1. WMoS4, sheet: PBE computed minimum vertical band gap 1.711 eV
2. tetragonal ordered Ge$_{0.5}$Sn$_{0.5}$Br$_{2}$ (space group P4/nmm, no. 129): rVV10 computed minimum vertical band gap 1.373 eV
3. cubic cesium scandium thallium chloride (Cs$_{2}$ScTlCl$_{6}$) (space group Fm$\bar{3}$m, no. 225), +0.8% biaxial strain in the (001) plane: HSE06 computed minimum vertical band gap 4.613 eV
4. tetragonal ordered Hf$_{0.5}$Ti$_{0.5}$Ge$_{0.5}$Si$_{0.5}$O$_{4}$ (space group I$\bar{4}$m2, no. 119), at 10 GPa: PBE0 computed minimum vertical band gap 3.967 eV
5. tetragonal ordered In$_{0.5}$Ga$_{0.25}$Al$_{0.25}$P (space group P$\bar{4}$m2, no. 115), -1% biaxial strain in the (001) plane: GW (G0W0@PBE) computed minimum vertical band gap 2.016 eV
6. orthorhombic ordered TiSn$_{0.5}$Si$_{0.5}$O$_{4}$ (space group Pmmm, no. 47), at 8 GPa: PBEsol computed minimum vertical band gap 1.323 eV
7. hexagonal ZnLiSb, at 3 GPa: PBE computed minimum vertical band gap 0.410 eV
8. hexagonal ordered Si$_{0.5}$Ge$_{0.5}$ (space group P$\bar{6}$m2, no. 187), -1.5% biaxial strain in the (10-10) plane, other dimensions held: GFN1-xTB (tight binding) (remark: doubtful: the gap is so narrow that the bands may be crossed or inverted) computed minimum vertical band gap 1.101 eV
9. trigonal ordered Sc$_{0.5}$In$_{0.5}$N (space group P3m1, no. 156): HSE06 computed minimum vertical band gap 2.507 eV
10. trigonal ZrSSe (space group P$\bar{3}$m1, no. 164): LDA computed minimum vertical band gap 1.041 eV
11. cubic perovskite TiPbO$_{3}$, at 16 GPa: r2SCAN computed minimum vertical band gap 1.852 eV
12. cubic rubidium vanadium niobium oxide (Rb$_{2}$VNbO$_{6}$) (space group Fm$\bar{3}$m, no. 225), on the lattice of Rb2TaNbO6: LDA computed minimum vertical band gap 0.487 eV